1. CdLiSeI (space group R3m, no. 160): r2SCAN meta-GGA m$_h$* (harmonic average over directions) 0.375 m_e
2. Ga$_3$Pt$_2$PdZr$_3$Li$_3$ (space group Imm2, no. 44): r2SCAN meta-GGA (remark: doubtful) m$_h$* (harmonic average over directions) 0.776 m_e
3. Cd$_2$MgAs$_2$ (space group P$\bar{3}$m1, no. 164): r2SCAN+rVV10 m$_h$* (harmonic average over directions) 0.372 m_e
4. ZnCaO$_2$ (space group R$\bar{3}$m, no. 166): DFT (PBEsol) m$_h$* (harmonic average over directions) 1.250 m_e, C$_{11}$ 103.3 GPa, C$_{12}$ 39.84 GPa, C$_{13}$ 57.32 GPa, C$_{33}$ 255.8 GPa
5. Rb$_2$CsI$_3$ (space group P$\bar{3}$m1, no. 164): DFT-LDA m$_h$* (harmonic average over directions) 0.861 m_e, VRH shear modulus G 7.29 GPa, Hill-averaged Young's modulus 19.29 GPa, C$_{11}$ 28.33 GPa, C$_{12}$ 10.54 GPa
6. ordered SiSe$_{1.75}$S$_{0.25}$ (space group P3m1, no. 156): r2SCAN+D4 m$_h$* (harmonic average over directions) 0.401 m_e, mixing energy relative to SiS$_2$ and SiSe$_2$ in the P$\bar{3}$m1 structure 7.403 meV atom⁻¹
7. RbSbTe2 (space group R-3m): HSE06 hybrid DFT (remark: doubtful) m$_h$* (harmonic average over directions) 0.879 m_e
8. OsSrBaH$_6$ (space group F$\bar{4}$3m, no. 216): r2SCAN meta-GGA m$_h$* (harmonic average over directions) 4.011 m_e, Γ-point frequency of the computational cell's topmost phonon branch 1880 1/cm, mixing energy relative to Ba$_2$OsH$_6$ and Sr$_2$OsH$_6$ in the Fm$\bar{3}$m structure 14.63 meV atom⁻¹
9. Al$_6$BP$_7$ (space group R3m, no. 160): DFT (PBEsol) m$_h$* (harmonic average over directions) 0.353 m_e, VRH shear modulus G 47.19 GPa, Hill-averaged Young's modulus 120.7 GPa, C$_{11}$ 154.1 GPa, C$_{12}$ 58.30 GPa
10. ZrBa$_2$GeO$_6$ (space group P4/mmm, no. 123): MS0 (remark: doubtful) m$_h$* (harmonic average over directions) 1.331 m_e
11. As2OSeS (space group P1): HSE06+D3(BJ) m$_h$* (harmonic average over directions) 0.337 m_e, VRH shear modulus G 14.30 GPa, Hill-averaged Young's modulus 34.98 GPa, Γ-point frequency of the computational cell's topmost phonon branch 758.0 1/cm, polycrystalline Poisson's ratio ν (Hill average) 0.223
12. IrSrO$_6$I (space group P312, no. 149): r2SCAN+rVV10 m$_h$* (harmonic average over directions) 2.592 m_e
13. MgY2SnN4 (space group I-42m): r2SCAN meta-GGA m$_h$* (harmonic average over directions) 1.783 m_e
14. ZrHf$_2$S$_3$Se$_3$ (space group P3m1, no. 156): r2SCAN+D3(BJ) m$_h$* (harmonic average over directions) 0.285 m_e
15. Hg$_2$CdMgS$_4$ (space group Cm, no. 8): r2SCAN meta-GGA m$_h$* (harmonic average over directions) 0.274 m_e
16. Pb$_4$Sr$_2$Sb$_3$As (space group Cm, no. 8): r2SCAN meta-GGA m$_h$* (harmonic average over directions) 0.436 m_e, VRH shear modulus G 18.00 GPa, Hill-averaged Young's modulus 44.85 GPa, polycrystalline Poisson's ratio ν (Hill average) 0.246, longitudinal wave velocity of the polycrystalline aggregate 2.765 km s⁻¹
17. SrLaAgSSe2 (space group Cmcm): vdW-DF-C09 m$_h$* (harmonic average over directions) 0.771 m_e
18. InCa$_2$CsCl$_6$ (space group R3, no. 146): DFT-LDA m$_h$* (harmonic average over directions) 3.296 m_e
19. Na$_2$RbLiS$_2$ (space group P4mm, no. 99): WC (remark: doubtful) m$_h$* (harmonic average over directions) 0.873 m_e
20. TaScSrBaO$_6$ (space group Cm, no. 8): HLE16 (remark: doubtful) m$_h$* (harmonic average over directions) 2.285 m_e
21. ZnSrCs$_2$I$_2$Br$_4$ (space group I4/mmm, no. 139): TASK m$_h$* (harmonic average over directions) 1.374 m_e
22. NaGeP (space group P3m1, no. 156): WC m$_h$* (harmonic average over directions) 0.443 m_e
23. Mg$_2$Cd$_4$STe$_5$ (space group P3m1, no. 156): r2SCAN+D3(BJ)-ATM m$_h$* (harmonic average over directions) 0.324 m_e
24. CuRb$_3$I$_2$ (space group Immm, no. 71): r2SCAN meta-GGA (remark: doubtful) m$_h$* (harmonic average over directions) 2.773 m_e
25. Al$_2$CdZnI$_8$ (space group P1, no. 1): HSE06+D3(BJ) (remark: doubtful) m$_h$* (harmonic average over directions) 1.342 m_e
26. B2NP (space group I-42d): GFN1-xTB (tight binding) m$_h$* (harmonic average over directions) 1.412 m_e, VRH shear modulus G 205.2 GPa, Hill-averaged Young's modulus 480.5 GPa, C$_{11}$ 462.4 GPa, C$_{12}$ 133.1 GPa
27. Rh$_2$Hf$_2$AsP (space group P$\bar{4}$m2, no. 115): optB88-vdW m$_h$* (harmonic average over directions) 0.235 m_e, VRH shear modulus G 53.86 GPa, Hill-averaged Young's modulus 145.0 GPa, C$_{11}$ 237.1 GPa, C$_{12}$ 102.4 GPa
28. Ge$_2$BiInTe$_5$ (space group Cm, no. 8): vdW-DF2 m$_h$* (harmonic average over directions) 0.312 m_e
29. ZnCdGa4O8 (space group F-43m): TPSS (remark: doubtful) m$_h$* (harmonic average over directions) 2.008 m_e
30. InNaCs$_2$Br$_4$ (space group P2/m, no. 10): DFT (PBEsol) m$_h$* (harmonic average over directions) 0.968 m_e, VRH shear modulus G 6.49 GPa, Hill-averaged Young's modulus 17.15 GPa, polycrystalline Poisson's ratio ν (Hill average) 0.321, longitudinal wave velocity of the polycrystalline aggregate 2.492 km s⁻¹
31. TlIrZrMg (space group F$\bar{4}$3m, no. 216): DFT (PBEsol) m$_h$* (harmonic average over directions) 0.495 m_e, VRH shear modulus G 34.78 GPa, Hill-averaged Young's modulus 96.25 GPa, C$_{11}$ 149.6 GPa, C$_{12}$ 132.4 GPa
32. Cs₂ZnF₄ (space group I4/mmm, tetragonal): r2SCAN meta-GGA (remark: doubtful) m$_h$* (harmonic average over directions) 4.848 m_e